Q: What does PET-MAD-S 1.6 (machine-learned potential) give for Y (space group No. 229) (under an applied pressure of 6 GPa)?
A: The H − H_hcp is 104.8 meV per atom.